Computed values

* GaAs, Sn substitutional on As (Sn$_\text{As}$), in the q = -1 charge state: r²SCAN distance from Sn to Ga (the 4 nearest Ga) 2.53 Å, stretching force constant between Sn and Ga (the 4 nearest Ga) 7.9 eV/Å²